Computed values

We ran r²SCAN on vanadium diphosphide in #140 and found that its enthalpy of formation is -0.5 eV/atom. When K₃Nb₂O₆F in #139 is calculated with r²SCAN, the average volume per atom is 14 Å3/atom. We ran r²SCAN on NaB₉As₂P₈ in #21 and found that its average volume per atom is 13 Å3/atom. When Sr2CaFeSi4O12 in C2 is calculated with r²SCAN, the enthalpy of formation is -3.0 eV/atom. When YMnBi2 in P-3m1 is calculated with r²SCAN, the bulk modulus B is 54 GPa. When Zn₅BeCl₄ in #82 is calculated with r²SCAN, the net spin moment is 0.0 μB/atom. We ran r²SCAN on zirconium digermanide in #63 and found that its mass per unit volume is 7.17 g/cm^3, its cohesive energy is 5.11 eV/atom and its electronic density of states at the Fermi level N(EF) is 0.259 per eV per atom. We ran r2SCAN+rVV10 on Zn4GaAl5Se12 in P1 and found that its average volume per atom is 25 Å3/atom. When Ag2MnTeO6 in Imma is calculated with r2SCAN+U+rVV10, the bulk modulus B is 156 GPa. When τ-Ni₂₁Sn₂B₆ is calculated with r²SCAN, the mass per unit volume is 8.84 g/cm^3, the energy above the lowest-energy combination of other phases is -24 meV atom⁻¹, the cohesive energy is 5.14 eV/atom and the electronic density of states at the Fermi level N(EF) is 0.55 per eV per atom. We ran r2SCAN+rVV10 on the (110) surface of tantalum oxytribromide in #136 and found that its surface formation energy is 0.1 J m-2. When a v_Pb⁰ center in BaPb₃S₄ in #221 is calculated with r2SCAN+rVV10, the net magnetic moment of the vacancy supercell relative to the pristine supercell is 0.00 μB. We ran r²SCAN on Ba3RuO5 in P4/mmm and found that its average volume per atom is 17 Å3/atom. We ran the study of a defect in DD-RSH-CAM (with r2SCAN's lattice and size correction) on interstitial H in CdZnTe2 in R3m and found that its EC − ED (DD-RSH-CAM) is 0.81 eV, its defect acceptor ionization energy EA − EV from DD-RSH-CAM is 1.25 eV, its DD-RSH-CAM energy separation between the deepest defect level and the nearer of the VBM and CBM is 0.81 eV and its E_f(H_i⁺) at the VBM (DD-RSH-CAM, relative to H₂ gas) is 0.99 eV. We ran r2SCAN+rVV10 on K4PtIn2 in P-3m1 and found that its shear modulus is 4 GPa and its elastic modulus is 11 GPa. We ran r²SCAN on NbGa2 in Cmmm and found that its average volume per atom is 16 Å3/atom. We ran r²SCAN on Nb2O5 in I-4 and found that its mass per unit volume is 4.58 g/cm^3, its energy above the lowest-energy combination of other phases is 6 meV atom⁻¹ and its cohesive energy is 6.75 eV/atom. Experiment gives Nb2O5 (monoclinic) a density of 4.6 g/cm³. Experiment gives Nb2O5 (phase not stated) a cohesive energy of 6.79 eV per atom. When ScPd₅Ga₂ in #139 is calculated with r²SCAN, the enthalpy of formation is -0.8 eV/atom. When a v_Zn⁰ center in K₂ZnSe₂ in #72 (in the zinc-rich limit) is calculated with r²SCAN, the E_form is 3.3 eV. When RbZr2S4 in P21/m is calculated with r²SCAN, the shear modulus is 21 GPa and the elastic modulus is 53 GPa. We ran r2SCAN+rVV10 on CsBiTe2 in R-3m and found that its average volume per atom is 40 Å3/atom. We ran r²SCAN on Ba₈Ta₁₆PoO₂₃(PO₄)₁₆ in #5 and found that its enthalpy of formation is -2.9 eV/atom. We ran r²SCAN on BaLuHO₂ in #144 and found that its ε∞ (r2SCAN) is 4.17. When the (110) surface of Cu₇TiTa₇TcN₁₆ in #12 is calculated with r²SCAN (remark: perhaps lowered by a distortion), the surface formation energy is 1.4 J m-2.